Calculations on a neutral Zr monovacancy in TiZrHfN3 (P3m1, #156) (24-site supercell) with r2SCAN yield an average DOS within approximately ±0.4 eV of the Fermi level of 0.308 states/eV per atom.
Calculations on Sb on the S site (next to 3 Ta) in WTaS2Se2 (P3m1, #156) (1/8 substitution) with LDA yield an average DOS within approximately ±0.4 eV of the Fermi level of 0.354 states/eV per atom.
With PBE, we obtain for La on the Sr site in Cu2SrO3 (Pmmn, #59) (1/8 substitution) an average DOS within approximately ±0.4 eV of the Fermi level of 0.321 states/eV per atom.
With PBE, we obtain for CdGeN2 (R3m, #160) (remark: doubtful) an average DOS within approximately ±0.4 eV of the Fermi level of 0.120 states/eV per atom.
With PBEsol, we obtain for Cu substituting for Ni in Ni (Fm-3m) (1 in 27) an average DOS within approximately ±0.4 eV of the Fermi level of 1.494 states/eV per atom, a spin polarization near the Fermi level of -65.78 % and a maximum site-projected spin moment of 0.647 μ_B.
Calculations on a neutral N monovacancy (next to 3 Hf, 2 Ti and 1 Zr) in ordered Hf0.4Zr0.2Ti0.4N (C2/m, #12) (30-site supercell) with r2SCAN yield an average DOS within approximately ±0.4 eV of the Fermi level of 0.405 states/eV per atom.
With PBEsol, we obtain for hcp Pd (P63/mmc, #194) (remark: doubtful) an average DOS within approximately ±0.4 eV of the Fermi level of 1.699 states/eV per atom.
Calculations on In on the Si site (site 2 of 3) in TaSi3C4 (P3m1, #156) (1/12 substitution) with PBEsol (remark: doubtful) yield an average DOS within approximately ±0.4 eV of the Fermi level of 0.247 states/eV per atom.
Calculations on Pb substituting for Mo (next to 4 Mo and 4 W) in WMo2 (C2/m) (25% Pb) with PBEsol yield an average DOS within approximately ±0.4 eV of the Fermi level of 0.621 states/eV per atom.
Calculations on Cl on the S site in 1T-PtSSe (1/9 substitution) with optB88-vdW yield an average DOS within approximately ±0.4 eV of the Fermi level of 0.247 states/eV per atom.
Calculations on Sn2NbS6 (P-3m1, #164) with LDA yield an average DOS within approximately ±0.4 eV of the Fermi level of 0.259 states/eV per atom.
Calculations on a neutral C interstitial in BaAu5 (P6/mmm) (36-atom cell) with r2SCAN yield an average DOS within approximately ±0.4 eV of the Fermi level of 0.354 states/eV per atom.